DFT results

AuAg8 [I4/mmm], (110) surface, 18.2 Å film; r²SCAN; average distance from each atom to its closest neighbor: 2.884 angstrom; film thickness t from the outermost nuclear positions: 16.35 angstrom; shortest interatomic contact: 2.869 angstrom